First-principles data

According to MACE-MPA-0 (machine-learned potential), ZrLi2Rb2S4 (#1) has a transverse elastic wave velocity in the polycrystal of 1.726 km s⁻¹ and a θ_D^el of 187.5 K. At the PET-OMat-S (machine-learned potential) level, BiSn4Ga2As (#39) shows a transverse elastic wave velocity in the polycrystal of 1.807 km s⁻¹ and a θ_D^el of 187.3 K. According to GGA-PBEsol, GaMn7 (#139) has a transverse elastic wave velocity in the polycrystal of 3.110 km s⁻¹ and a θ_D^el of 469.1 K. According to r²SCAN, ordered HfSn0.5Ge0.5O4 (#65) (lattice parameters set to Hf2TiGeO8 values) has a transverse elastic wave velocity in the polycrystal of 3.683 km s⁻¹ and a θ_D^el of 549.2 K. At the GGA-PBEsol level, Mn5WZr4 (#123) shows a transverse elastic wave velocity in the polycrystal of 2.651 km s⁻¹ and a θ_D^el of 359.6 K. At the HSE level, SnAuSr2 (#38) shows a transverse elastic wave velocity in the polycrystal of 1.656 km s⁻¹ and a θ_D^el of 170.8 K. According to r²SCAN, NbFeAs (P-62m) (remark: not the ground state; doubtful: it relaxed to a cell whose proportions differ from the given one's by over 8%) has a transverse elastic wave velocity in the polycrystal of 3.039 km s⁻¹ and a θ_D^el of 414.8 K. At the MACE-MPA-0 (machine-learned potential) level, CsGeBiI6 (#162) shows a transverse elastic wave velocity in the polycrystal of 0.741 km s⁻¹ and a θ_D^el of 67.01 K. At the GGA-PBEsol level, RuFe3Ga4 (P4/mmm) shows a transverse elastic wave velocity in the polycrystal of 3.140 km s⁻¹ and a θ_D^el of 454.8 K. According to r²SCAN, MnAg2Sr2O2Se2 (#139) has a transverse elastic wave velocity in the polycrystal of 2.399 km s⁻¹ and a θ_D^el of 299.8 K. At the GGA-PBEsol level, Co3Fe2Pt (P3m1) shows a transverse elastic wave velocity in the polycrystal of 2.347 km s⁻¹ and a θ_D^el of 346.4 K. According to GGA-PBEsol, Zn3HgBeSe5 (#44) has a transverse elastic wave velocity in the polycrystal of 2.145 km s⁻¹ and a θ_D^el of 253.4 K.